DFT results

Hf$_{2}$GeN [P6$_{3}$/mmc, no. 194] was studied in HSE03+SOC, where its calculated band gap equals 0.00 eV.